DFT results

| Crystal | Symmetry | Theory | Volume [Å³/atom] |
|---|---|---|---|
| In3CrO6 | Ia-3, No. 206 | r²SCAN | 12.3 |
| Tl3IrCl6 | P21/c | r2SCAN+rVV10 | 27.4 |